## InAlAs2(110)/TaN interface
r2SCAN with HSE06 band edges results
remark: this method failed a lab check: a barrier's change between two contacts on one III–V crystal; this method failed a lab check: a barrier's change between two nitrides or other such compounds on Si or Ge
electron injection barrier: 0.81 eV
hole injection barrier: 0.55 eV

## bcc Ta(111)/rhombohedral BaNiF6(11-20)
r2SCAN+rVV10 with HSE06 band edges results
remark: this method failed a lab check: a barrier's change between two metals on one substrate
electron injection barrier: 0.49 eV
hole injection barrier: 3.49 eV

## 6H-SiC(000-1)/ZrCr2 interface
r2SCAN with HSE06 band edges results
remark: this method failed its lab check
electron injection barrier: 1.57 eV
hole injection barrier: 1.34 eV

## hexagonal TaSi2(10-11)/wolframite InNbO4(010)
r2SCAN+rVV10 with HSE06 band edges results
remark: this method failed a lab check: a barrier's change between two metals on one substrate
electron injection barrier: 0.78 eV
hole injection barrier: 4.09 eV

## P-6m2 NbN(10-11) on Fdd2 Ba3P4(010)
r2SCAN+rVV10 with HSE06 band edges results
remark: this method failed a lab check: a barrier's change between two metals on one substrate
electron injection barrier: 0.58 eV
hole injection barrier: 0.49 eV

## TiSi2(001) (Fddd)/monoclinic MnPS3(001)
r2SCAN+rVV10 with HSE06 band edges results
remark: this method failed a lab check: a barrier's change between two metals on one substrate
electron injection barrier: 0.69 eV
hole injection barrier: 2.30 eV

## Sr0.9Hf0.1O1.1 gate dielectric on Ge
r2SCAN with hybrid band edges results
remark: a learned potential made the glass; this method failed its lab check
electron injection barrier: 1.905 eV
hole injection barrier: 1.825 eV

## ML h-BN contacted by Pd(111)
r2SCAN+rVV10 with HSE06 band edges results
electron injection barrier: 3.201 eV
hole injection barrier: 2.42 eV

## Pd(001) on Mg2SiO4(100) (olivine structure)
r2SCAN+rVV10 with HSE06 band edges results
electron injection barrier: 3.99 eV

## Sn0.1Ti0.9O2 gate dielectric on 3C-SiC
r2SCAN with hybrid band edges results
remark: a learned potential made the glass; this method failed its lab check
electron injection barrier: 0.736 eV
hole injection barrier: 1.734 eV

## CdZnTe2(001)/Hf3Ge2 interface
r2SCAN with HSE06 band edges results
remark: this method failed its lab check
electron injection barrier: 0.97 eV
hole injection barrier: 0.50 eV

## SiTiO4 gate dielectric on 4H-SiC
r2SCAN with hybrid band edges results
remark: a learned potential made the glass; this method failed a lab check: barrier for electrons
electron injection barrier: 0.787 eV

## bcc Nb(110)/orthorhombic CrSBr(001)
r2SCAN+rVV10 with HSE06 band edges results
remark: this method failed a lab check: a barrier's change between two metals on one substrate
electron injection barrier: 0.37 eV
hole injection barrier: 1.36 eV

## tetragonal WSi2(101)/β-Ba2TiO4(010)
r2SCAN+rVV10 with HSE06 band edges results
remark: this method failed a lab check: a barrier's change between two metals on one substrate
electron injection barrier: 3.14 eV
hole injection barrier: 2.63 eV

## tetragonal YB4(001)/cubic Y2Ti2O7(100)
r2SCAN+rVV10 with HSE06 band edges results
remark: this method failed a lab check: a barrier's change between two metals on one substrate
electron injection barrier: 0.59 eV
hole injection barrier: 3.92 eV

## Ge(111)/Pt2Ge interface
r2SCAN with HSE06 band edges results
electron injection barrier: 0.73 eV
hole injection barrier: -0.08 eV

## Fm-3m TaN(100) on Pca21 HfO2(100)
r2SCAN+rVV10 with HSE06 band edges results
remark: this method failed a lab check: a barrier's change between two metals on one substrate
electron injection barrier: 1.19 eV
hole injection barrier: 4.85 eV

## orthorhombic PtSi(101)/orthorhombic As2O5(100)
r2SCAN+rVV10 with HSE06 band edges results
remark: this method failed a lab check: a barrier's change between two metals on one substrate
electron injection barrier: 0.14 eV
hole injection barrier: 3.65 eV

## Zr0.9Al0.1O1.95 gate dielectric on 3C-SiC
r2SCAN with hybrid band edges results
remark: a learned potential made the glass; this method failed its lab check
electron injection barrier: 2.302 eV
hole injection barrier: 1.122 eV

## GaSb(110)/V3Pt interface
r2SCAN with HSE06 band edges results
remark: this method failed its lab check
electron injection barrier: 0.20 eV
hole injection barrier: 0.34 eV

## ML InSe contacted by NiSi2(111)
r2SCAN+rVV10 with HSE06 band edges results
remark: this method failed a lab check: a barrier's change between two contacts, against spectra
electron injection barrier: 0.50 eV
hole injection barrier: 1.912 eV

## Fd-3m HfW2(110) on F-43m AlSb(110)
r2SCAN+rVV10 with HSE06 band edges results
remark: this method failed a lab check: a barrier's change between two metals on one substrate
electron injection barrier: 0.69 eV
hole injection barrier: 0.87 eV

## hexagonal NbSe2(0001)/tetragonal CuBSe2(110)
r2SCAN+rVV10 with HSE06 band edges results
remark: this method failed a lab check: a barrier's change between two metals on one substrate
electron injection barrier: 1.96 eV
hole injection barrier: 0.38 eV

## C15 MgCu2(100)/cubic Si(100)
r2SCAN+rVV10 with HSE06 band edges results
remark: this method failed a lab check: a barrier's change between two metals on one substrate
electron injection barrier: 0.59 eV
hole injection barrier: 0.53 eV

## hexagonal Sr(0001)/SiO2(110) (I-42d)
r2SCAN+rVV10 with HSE06 band edges results
remark: this method failed a lab check: a barrier's change between two metals on one substrate
electron injection barrier: 1.39 eV
hole injection barrier: 6.44 eV

## NiB on GaN(0001)
r2SCAN with HSE06 band edges results
remark: this method failed its lab check
electron injection barrier: 1.24 eV
hole injection barrier: 1.91 eV

## Pd(111) on SiO2(110) (rutile structure)
r2SCAN+rVV10 with HSE06 band edges results
electron injection barrier: 3.78 eV
observed: Pd on SiO2 (amorphous): Schottky barrier for electrons = 4.2 eV (film)

## Pm-3m CuAu3(111) on Cmcm BaPdS2(110)
r2SCAN+rVV10 with HSE06 band edges results
remark: this method failed a lab check: a barrier's change between two metals on one substrate
electron injection barrier: 0.35 eV
hole injection barrier: 0.85 eV

## ML phosphorene contacted by Sn(100)
r2SCAN+rVV10 with HSE06 band edges results
remark: this method failed a lab check: a barrier's change between two contacts, against spectra
electron injection barrier: 0.499 eV
hole injection barrier: 1.018 eV

## BP(110)/Pt3Sn interface
r2SCAN with HSE06 band edges results
remark: this method failed its lab check
electron injection barrier: 0.93 eV
hole injection barrier: 1.02 eV

## Si(111)/ScSi interface, with segregated Sn
r2SCAN with HSE06 band edges results
remark: this method failed its lab check
electron injection barrier: 0.42 eV
hole injection barrier: 0.70 eV

## β-Ga2O3(010)/GdB2 interface
r2SCAN with HSE06 band edges results
remark: this method failed its lab check; 4f levels left out
electron injection barrier: 0.44 eV
hole injection barrier: 3.74 eV